{"compound": "ordered AlP₀.₂Sb₀.₄As₀.₄", "space_group": "Cm", "method": "PBE0@PBE", "theoretical VBM–CBM gap [eV]": 2.08}
{"compound": "Al₂CS", "space_group": "R3m", "system": "(11-20) surface plane, film 10.4 angstroms in thickness", "method": "PBE+D2", "theoretical VBM–CBM gap [eV]": 0.95}
{"compound": "In3GaO6", "space_group": "R3", "system": "Sn substituting for In (site 2 of 3), 1 in 12", "method": "PBEsol", "theoretical largest eigenvalue gap in the neighborhood of the Fermi level [eV]": 1.136, "theoretical HOMO-LUMO gap [eV]": 0.000}
{"compound": "TaAl", "space_group": "P-6m2", "system": "(11-20) surface plane, film 7.3 angstroms in thickness", "method": "r²SCAN", "DOS near E_F (about ±0.2 eV) [states/eV per atom]": 0.565}
{"compound": "ordered LuTa₀.₅Nb₀.₅O₄", "space_group": "P2", "system": "O-site P (site 2 of 4), substitution level 1/16", "method": "PBE", "net spin magnetisation per cell [Bohr magnetons]": 1, "maximum spin magnetic moment on a single atom [Bohr magnetons]": 0.375}
{"compound": "Ba2Mn2Bi2O", "space_group": "P63/mmc", "system": "Ga substituting for Mn, 25% Ga", "method": "r²SCAN+rVV10", "remark": "not the ground state", "DOS near E_F (about ±0.4 eV) [states/eV per atom]": 0.191, "spin polarization P close to the Fermi level [%]": -32.18, "net spin magnetisation per cell [Bohr magnetons]": 14.76, "maximum spin magnetic moment on a single atom [Bohr magnetons]": 3.736}
{"compound": "Cd2SeTe", "space_group": "P3m1", "system": "(11-20) surface, 9.1 Å film", "method": "revPBE", "VBM depth below vacuum [eV]": 5.55}
{"compound": "RuFe₂Ni", "space_group": "P4/mmm", "system": "(110) surface plane, film 8.4 angstroms in thickness", "method": "PBEsol", "nearest-neighbor distance averaged over all atoms [angstrom]": 2.437, "height difference between the highest and lowest nuclei in the film [angstrom]": 6.841, "shortest interatomic distance [angstrom]": 2.401}
{"compound": "Mg₂CdZn₃O₆", "space_group": "P31m", "method": "r²SCAN+D3(BJ)-ATM", "volume [Å³ per atom]": 12.3}
{"compound": "InGaNSb", "space_group": "P3m1", "method": "MACE-MPA-0 (machine-learned potential)", "elastic stiffness constant C44 [GPa]": 20.14}
{"compound": "ScAgSn", "space_group": "P31m", "method": "r²SCAN", "lattice constant a [angstrom]": 7.152, "unit-cell parameter c [angstrom]": 4.328}
{"compound": "Al2InB3Sb5As", "space_group": "P1", "method": "HSE06", "theoretical VBM–CBM gap [eV]": 0.47}
{"compound": "In5GaAs6", "space_group": "Cm", "system": "(010) surface, 19.4 Å film", "method": "PBE", "theoretical lowest direct band-gap energy E_dir [eV]": 0.259}
{"compound": "ScInN2", "space_group": "P3m1", "system": "(11-20) surface, 7.1 Å film", "method": "PBEsol", "nearest-neighbor distance averaged over all atoms [angstrom]": 2.053, "height difference between the highest and lowest nuclei in the film [angstrom]": 5.444, "shortest interatomic distance [angstrom]": 2.003}
{"compound": "15R-SiC", "observed": "a = 3.101, c = 38.03 Å (carborundum I (B7))", "method": "PBE", "lattice constant a [angstrom]": 3.094, "unit-cell parameter c [angstrom]": 37.95}
{"compound": "Co₂Pd", "space_group": "P-3m1", "system": "(11-20) surface plane, film 6.6 angstroms in thickness", "method": "PBE", "DOS near E_F (about ±0.2 eV) [states/eV per atom]": 1.066, "spin polarization P close to the Fermi level [%]": -69.50, "maximum spin magnetic moment on a single atom [Bohr magnetons]": 2.013}
{"compound": "Sb₂Te₃", "space_group": "Pnma", "system": "two-dimensional crystal, 1-layer slab", "method": "PBE+D3(BJ)", "cleavage energy [J/m^2]": 0.45}
{"compound": "bcc Ta", "system": "(110) surface plane, film 13.9 angstroms in thickness", "method": "LDA", "DOS near E_F (about ±0.2 eV) [states/eV per atom]": 1.284}
{"compound": "Cu₃NbSe₂S₂", "space_group": "Cmm2", "method": "PBE", "volumetric mass density [g/cm^3]": 4.707, "nearest-neighbor distance averaged over all atoms [angstrom]": 2.367, "lattice constant a [angstrom]": 7.824, "lattice parameter b [angstrom]": 8.102, "unit-cell parameter c [angstrom]": 5.627, "mean S–neighbor distance (4 nearest neighbors) [angstrom]": 2.344}
{"compound": "WMoN2", "space_group": "Imm2", "system": "(100) surface, 7.1 Å film", "method": "PBEsol", "nearest-neighbor distance averaged over all atoms [angstrom]": 2.105, "height difference between the highest and lowest nuclei in the film [angstrom]": 5.546, "shortest interatomic distance [angstrom]": 2.045}
{"compound": "Bi2Sb2SeSTe4", "space_group": "Cm", "system": "sheet, 2 layers", "method": "MACE-MPA-0+D3(BJ) (machine-learned potential)", "cleavage energy [J/m^2]": 0.44}
{"compound": "BiSbBr₆", "space_group": "C2", "method": "r²SCAN+D3(BJ)", "remark": "doubtful: it includes the strain energy of another functional's geometry", "ΔH_f [eV atom⁻¹]": -0.95}
{"compound": "Ni3Sn4", "space_group": "C2/m", "system": "(001) surface, 9.9 Å film", "observed": "bulk Ni3Sn4 (C2/m): band gap = 0 eV (metallic, no gap)", "method": "LDA", "theoretical VBM–CBM gap [eV]": 0.00}
{"compound": "OsRuAs₄", "space_group": "P2/m", "system": "(110) surface plane, film 5.3 angstroms in thickness", "method": "PBEsol", "VBM depth below vacuum [eV]": 4.56}